DFT results

* tetragonal GaP [P42/mnm, #136]: PBEsol formation energy per atom -0.32 eV/atom [measured: GaP (F-43m): formation enthalpy = -24 kcal/mol (298 K)]
* Fe6PtPdNi4 [P4mm]: mBEEF (remark: doubtful: it includes the strain energy of another functional's geometry) formation energy per atom -0.17 eV/atom
* orthorhombic FeSbTe [Pnma, #62]: PET-OMat-S (machine-learned potential) (remark: not the ground state) formation energy per atom 0.27 eV/atom
* tetragonal Rb2HgGeSe4 [I-4, #82]: mBEEF (remark: doubtful: it includes the strain energy of another functional's geometry) formation energy per atom -0.79 eV/atom
* monoclinic MnCoNiSe3 [P21/m, #11], nanosheet, thickness 1 layer: r²SCAN (remark: doubtful: it includes the strain energy of another functional's geometry) formation energy per atom -0.37 eV/atom
* monoclinic ZrSnSe4 [C2/m, #12]: HSE06+D3(BJ) (remark: doubtful: it includes the strain energy of another functional's geometry) formation energy per atom -0.92 eV/atom
* Ca3VN3 [Cmcm]: r²SCAN formation energy per atom -1.27 eV/atom
* tetragonal BaAg2BiAs [P4/nmm, #129]: PBEsol formation energy per atom -0.49 eV/atom
* tetragonal CaAuBi2 [I4/mmm, #139]: HSE06 (remark: doubtful: it includes the strain energy of another functional's geometry) formation energy per atom -0.46 eV/atom
* monoclinic CuInGa3 [P21/m, #11]: BEEF-vdW (remark: doubtful: it includes the strain energy of another functional's geometry) formation energy per atom 0.03 eV/atom
* tetragonal ScZr2Zn5 [I4/mmm, #139]: LDA (remark: doubtful: it includes the strain energy of another functional's geometry) formation energy per atom -0.27 eV/atom
* Au4SnSiSb2 [Imma]: PBEsol formation energy per atom -0.03 eV/atom
* monoclinic InGa4P3NSb [Cm, #8]: optPBE-vdW (remark: doubtful: it includes the strain energy of another functional's geometry) formation energy per atom -0.22 eV/atom
* IrPd3Ge2Si2 [Pm]: optB88-vdW (remark: doubtful: it includes the strain energy of another functional's geometry) formation energy per atom -0.44 eV/atom
* tetragonal Ta2Pd18In3Ga [I4/mmm, #139]: HSE06 (remark: doubtful: it includes the strain energy of another functional's geometry) formation energy per atom -0.65 eV/atom
* Cs2TaBr2I4 [C2/m]: vdW-DF2 (remark: doubtful: it includes the strain energy of another functional's geometry) formation energy per atom -1.36 eV/atom
* rhombohedral GeRhTe3 [R-3, #148]: MACE-MPA-0 (machine-learned potential) (remark: doubtful: it includes the strain energy of another functional's geometry) formation energy per atom -0.26 eV/atom
* rhombohedral Y2PTe [R-3m, #166]: LDA formation energy per atom -1.67 eV/atom
* BaZn2Al2Ga3 [Cm]: WC (remark: doubtful: it includes the strain energy of another functional's geometry) formation energy per atom -0.26 eV/atom
* orthorhombic NaSiGe5 [Cmc21, #36]: MACE-MPA-0 (machine-learned potential) (remark: doubtful: it relaxed to a cell whose proportions differ from the given one's by over 8%) formation energy per atom -0.01 eV/atom
* tetragonal ordered Sc0.375Ga0.625N [I-4m2, #119]: PBEsol formation energy per atom -0.95 eV/atom
* orthorhombic VCoGe [Pnma, #62]: r²SCAN formation energy per atom -0.25 eV/atom
* monoclinic Pb2SeO4F2 [C2/c, #15]: LDA formation energy per atom -1.50 eV/atom
* rhombohedral Ba2InGa3O8 [R-3m, #166]: PBEsol formation energy per atom -2.00 eV/atom